Computed values

Task: estimate the DD-r2SCANH result for KCrS2O8 [P-3].
Answer: largest on-site spin moment 2.883 μ_B

Q: What does PBEsol give for intermetallic CaPt2ZnSn [P4/nmm]?
A: The bulk modulus B is 106 GPa.

Q: What does r2SCAN give for D022 NbAl3 [I4/mmm]?
A: The cell volume per atom is 15.7 A^3/atom.

Q: What does WC give for PbBiPO6 [P312]?
A: The calculated bandgap energy is 0.77 eV.

Task: estimate the PBEsol result for InGa2B3As6 [P3m1].
Answer: wavenumber of the lowest-lying optical phonon at the Brillouin zone centre (negative if imaginary) 26.28 1/cm

Q: What does HSE06 give for Li2Ga2SiS6 [Cc] (cell parameters taken from Li2In2SiS6)?
A: The calculated smallest direct gap is 3.553 eV, the shear modulus (VRH average) is 19.32 GPa, the Hill-averaged Young's modulus is 45.20 GPa, the Poisson's ratio ν_H in the Hill approximation is 0.170, the v_L (polycrystal) is 4.399 km s⁻¹ and the polycrystalline transverse sound velocity is 2.774 km s⁻¹.

Q: What does PBEsol+DMFT give for Sc3CoIn [P63/mmc]?
A: The maximum long-time d-shell magnetic moment in the paramagnetic phase is 0.053 μ_B, the highest instantaneous on-site magnetic moment of the d electrons is 1.369 μ_B and the quasiparticle mass enhancement factor m*/m_b is 1.025.

Experiment gives unstrained InSe (γ, R3m) a hole mass of 0.73 m_e (in the basal plane, photoluminescence).
Task: estimate the r2SCAN+D3(BJ) result for indium monoselenide [C2/m] (-1% isotropic strain within the (100) plane) (remark: doubtful: it relaxed to a cell whose proportions differ from the given one's by over 8%).
Answer: hole conductivity effective mass (directional harmonic mean) 0.306 m₀, strain-induced change in total energy 0.963 meV/atom and average in-plane stress (tensile positive) -0.579 GPa